rhombohedral calcium platinum germanide Ca2Pt3Ge in R-3m | r2SCAN | ρλ along the worst axis 17.6 ×10⁻¹⁶ Ω m²
Ca2Cu6P5 in I4/mmm | r2SCAN | ρλ along the worst axis 55.5 ×10⁻¹⁶ Ω m²